Calculated properties

According to r²SCAN+rVV10, Tl2PbIn2Br6 (space group C2/m) has a quadrupole coupling size (In) of 17.6 MHz and a highest NQR line (In) of 2.92 MHz.